Computed values

Compound, Symmetry, Case, Functional, Remark, Result
C₅H₄N₂O₃Se₂, P1̄, -, LDA, doubtful, hole mass (harmonic mean over directions) 2.456 m_e
strontium orthostannate, P4₂/ncm, (001) in-plane biaxial strain of +3.6%, MS2, -, hole mass (harmonic mean over directions) 7.667 m_e
C6H6In2F2O4, P-1, -, HSE06+D3, doubtful, hole mass (harmonic mean over directions) 4.223 m_e
KNCO, R3m, -, PBEsol, doubtful, hole mass (harmonic mean over directions) 2.592 m_e
SnSi₃O₈, C2, -, r2SCAN, doubtful, hole mass (harmonic mean over directions) 3.601 m_e
ZnBa₃P₂O, P4/mmm, -, optB88-vdW, -, hole mass (harmonic mean over directions) 0.324 m_e
monoclinic benzene (C₆H₆), P2₁/c, pressurized to 4 GPa, non-SCC DFTB+LJ (tight binding), doubtful, hole mass (harmonic mean over directions) 6.055 m_e
C4H10Se, P21, at 3 GPa, LDA, -, hole mass (harmonic mean over directions) 3.501 m_e
KCdCO3H, P-6m2, on the lattice of KCdCO3F, LDA, -, hole mass (harmonic mean over directions) 1.258 m_e
Li2Ta2SeTe3, P3m1, at 2 GPa, r2SCAN, -, hole mass (harmonic mean over directions) 0.709 m_e
SrMgO₄, C2/m, pressurized to 12 GPa, HSE06, doubtful, hole mass (harmonic mean over directions) 1.302 m_e
Y2TeO6, I-42m, -, revTPSS, doubtful, hole mass (harmonic mean over directions) 1.681 m_e
PbRbIBr₂, Cmc2₁, -, optPBE-vdW, doubtful, hole mass (harmonic mean over directions) 0.871 m_e
K2AcBiTe4, P2/m, -, PBEsol, -, hole mass (harmonic mean over directions) 0.527 m_e
ZrP₂O₆H₂, P3̄m1, "+1.6% biaxial strain in (0001), no Poisson relaxation", r²SCAN+D3(BJ), -, "hole mass (harmonic mean over directions) 1.946 m_e; energy relative to the unstrained cell 4.190 meV/atom; mean in-plane stress, positive in tension 3.827 GPa"
Ne, Im-3m, +3% biaxial strain in the (001) plane, GLLB-SC, doubtful, hole mass (harmonic mean over directions) 8.800 m_e